First-principles data

Cl2IK7O2 (I4/mmm, no. 139) by r2SCAN+rVV10 → VB1–VB2 splitting 0.00 eV
Ti2NiRuSb2 (titanium nickel ruthenium antimonide) (I-42d, no. 122) by r2SCAN shifted to the HSE06 gap → n⊥c (λ = 589 nm) 5.66, index of refraction along c at a wavelength of 589 nm 5.83
Na2Si3O7·H2O (P2_1/c, no. 14) by r2SCAN → valence-band hole effective mass at an angle of 7° to c 45 m0
AsMnTe (P2_1/c, no. 14) by r2SCAN → magnetization 0.65 T, electron spin polarisation at εF 100 %
C13H8Br2ClNO (P-1, no. 2) by r2SCAN+rVV10 shifted to the HSE06 gap → real part of the refractive index at 589 nm with the electric field 36° off the a axis 1.63, refractive index n at 30° from [010] (λ = 589 nm) 2.06, refractive index at 589 nm at 33° to the c axis 2.64
Sc2Mg3Hf2 (Cmmm) by r2SCAN (remark: elastically unstable) → elastic constant C44 -12.7 GPa, elastic constant C55 28.3 GPa, elastic constant C66 39.8 GPa
RhIr2Ga8 intermetallic (C2/m, no. 12) by r2SCAN → calculated band-gap energy (incl. SOC) 0.00 eV
GaGePo (R-3m, no. 166) by r2SCAN+rVV10 → V/N 29 Å³ per atom